Task: estimate the r2SCAN meta-GGA result for MgTiAu4 (P4/mmm, no. 123).
Answer: absolute value of the spin moment μS at the Ti site (SOC included) 0.60 μB